Calculated properties

r²SCAN ΔSCF on r²SCAN+rVV10 geometries predicts that an O atom (bonded to H and C; donating an H bond to F) of intact adsorbed HCOOH on fluorinated wurtzite ZnO(10-10) with 11.9 F per nm² (θ = 0.75 nm⁻²) (remark: its lab check passed, but had no case like this; the surface is metastable, as it has a lower form; at best metastable, as a reacted form is lower) has a binding energy Eb of the oxygen 1s level with respect to the vacuum level of the surface without adsorbates (calibrated to one measured line) of 540.46 eV, an EB(O 1s) − EB(substrate O 1s) of 3.29 eV, an O 1s BE shift from the substrate line (initial-state part only) of 1.12 eV and a final-state contribution to the O 1s core-level shift relative to the substrate peak of 2.17 eV.
r²SCAN-D4/SMD//B3LYP-D4 predicts that Ga silicate Si-O scission by F⁻(aq) (cluster model Si(OH)3-OGa(OH)2(H2O)) (3 additional explicit waters, etchant concentration 1 mol/L, associative mechanism, alternative to the lowest-energy path located) (remark: this method missed its lab check; the metal has fewer neighbors than in many solids, so may react far more easily than its film; the metal may hold too few waters; forms with a further bridge, which can be much lower, were left out) has a free energy of activation ΔG_act (25 °C, max. rise from reactants or any prior minimum) of 58.8 kJ/mol.
RPBE//rev-vdW-DF2 gives MoCl5 adsorbed on Si-terminated Mo3Si(110) precovered with 7.4 Cl per nm² (1.35 nm² of surface per periodic cell) (remark: the same calculation in rev-vdW-DF2 missed its lab check on clean surfaces; the layer rearranges into a higher form than its reference, and a lower one may exist; it may split as it lands; it binds differently on the clean surface) a change in adsorbate binding energy from the clean surface (positive = weakened, negative = strengthened) of 2.63 eV.
RPBE gives an isolated Os adatom on the clean (010) surface of NiSi (space group Pnma, shortest axis b) (remark: the same calculation in r2SCAN+rVV10 missed its lab check on metal adatoms; the thin slab distorts; the surface is metastable, as it has a lower form) an Ead, free-atom reference (negative for exothermic adsorption) of -7.258 eV.
PBEsol on HSE06 geometries gives a Hf-for-Si substitution paired with a Sn-for-Si substitution (Hf_Si–Sn_Si) in α-quartz silica (charge +1, spin 1/2, about C1 symmetry, nucleus: O with 1 Si at 1.62 Å and 1 Hf at 1.92 Å, 2.56 Å from the atom with the most spin) an isotropic ¹⁷O HFCC of -13.6 MHz, an A_dip(¹⁷O) (A∥ = A_iso + 2A_dip) of -14.7 MHz, a nuclear quadrupole coupling constant of ¹⁷O of -2.31 MHz and a net spin within the atom's Voronoi cell of 0.091 electrons.
ωB97X-D3(BJ) predicts that an intermediate of the gas-phase ligand exchange Pt(acac)2 + Al(CH3)2Cl → Pt(acac)Cl + Al(acac)(CH3)2 (singlet, with both the old and the new bonds; acac: acetylacetonate) has an Al-O internuclear distance for the bond formed in going from reactants to products of 1.83 angstrom and a MBO of the Al–O bond that forms in the reaction of 0.74.
r²SCAN+rVV10 gives the etch step (*N)2(*NH)Si(NH2) + HI(g) → (*N)2(*NH)SiI + NH3(g) (HI replacing NH2) on β-Si3N4(0001) surface with 6.0 NH2 and 6.0 NH groups per nm² (simulation cell with a 1.50 nm² cross-section parallel to the surface) (remark: the saddle covers only a later part of the step; the saddle may be that of another motion) a ΔZPE of activation from the adsorbed state of -0.04 eV.
r²SCAN+rVV10 gives a short-circuited Rh(001)/PbZr0.5Ti0.5O3(001)/Rh(001) capacitor with a tetragonal P4mm film (17 cation planes thick, ending in (Zr,Ti)O2, ordered alloy, fcc Rh strained to fit the film, abrupt single-domain model, planes counted from the interface that the polarization points away from) (remark: not checked against measurements; the electrode is strained by up to 6.0%) an out-of-plane component of the cation–anion relative polar displacement for cation layer 13 of 0.33 angstrom, an out-of-plane component of the cation–anion relative polar displacement for cation layer 14 of 0.43 angstrom, an out-of-plane component of the cation–anion relative polar displacement for cation layer 15 of 0.33 angstrom, an out-of-plane component of the cation–anion relative polar displacement for cation layer 16 of 0.35 angstrom and an out-of-plane component of the cation–anion relative polar displacement for cation layer 17 of 0.34 angstrom.
r²SCAN with a full core hole predicts that an O atom (neighbours Ga at 1.87 Å (which has 4 O), Zn at 1.89 Å (4 O), In at 2.06 Å (5 O); 3.23 Å from the defect) at an O vacancy (charge 0; the missing O was bonded to 1 Ga and 3 Zn; nearest metals Zn at 1.7 Å, Ga at 1.8 Å, Zn at 2.2 Å, Zn at 3.3 Å and Zn at 3.5 Å) in amorphous InGaZnO4 of low density (5.53 g/cm³) (1 eV broadening, energy scale calibrated to ZnO's measured peak) (remark: such values missed their lab check; a learned potential made the glass) has an onset energy of the oxygen K-edge NEXAFS spectrum at the 0.25 Mb level of 531.49 eV, an O K-edge XAS centroid (528–548 eV) of 538.68 eV, an O K-edge XAS peak position (1st of 3 peaks) of 535.1 eV, an O K-edge XAS peak position (peak 2 of 3) of 536.9 eV and a hν at O K-edge XAS peak 3 of 3 of 538.7 eV.
PBE0-D3(BJ)/SMD//B3LYP-D4 predicts that HO2⁻-mediated Si–H bond oxidation of the SiGe model cluster Si(GeH3)F2–H in aqueous solution (3 extra explicit H2O, [etchant] = 1 M, multistep oxidation pathway) (remark: this method missed its lab check) has a Gibbs free energy barrier at 25 °C (largest rise from the reactants or any preceding minimum, including off-path minima) of 55.9 kJ/mol and a log10(k_Eyring/s⁻¹) per bond at 25 °C with 1 mol/L etchant of 3.0.
r²SCAN predicts that a N-for-O substitution paired with a Ti-for-Hf substitution (N_O–Ti_Hf) in hafnon (hafnium silicate) (ground-state configuration in each charge state) (remark: not checked against measurements) has an algebraically smallest eigenvalue of Pij, the elastic dipole tensor, in the -1 charge state with EF at the valence-band edge (positive if the crystal expands) of -4.7 eV, a P2 (principal elastic dipole components ordered P1 ≤ P2 ≤ P3, positive = expansive), q = -1, EF = E_VBM of -4.3 eV and a largest elastic dipole eigenvalue at charge -1, Fermi energy at the valence-band maximum (positive if the lattice expands) of 0.8 eV.
HSE06 on r²SCAN geometries gives an O atom (bonded to 3 In at 2.08 to 2.33 Å) in a-In–Ga–Zn–O with cation ratio In:Ga:Zn = 4:1:1 (undefected host, quenched structure no. 7) (remark: such values missed their lab check; a learned potential made the glass) an oxygen-17 quadrupolar coupling C_Q of -2.69 MHz.